Crystal, Symmetry, Functional, Energy of formation [eV/atom], measured
ilmenite-type MgSnO3, R-3, vdW-DF3-opt2, -2.27, -
AlNCl4, "C2/m, #12", rev-vdW-DF2, -1.15, -
δ-aluminum oxide hydroxide, "Pmn21, #31", r2SCAN+D4, -2.52, "Al2O3(H2O) (amorphous): formation enthalpy -2009 kJ/mol, or -2.603 eV/atom (298.15 K)"
Hf3CuAu2Al3, "P-62m, #189", r2SCAN, -0.56, -
Zr6MoBi2, "P-62m, #189", r2SCAN, -0.29, -
NaSnP, "R3m, #160", r2SCAN+rVV10, -0.37, -
ordered GeTe0.8Se0.2, "R3m, #160", r2SCAN+D4, -0.06, -
Mn3BN, "Cmcm, #63", r2SCAN, -0.40, -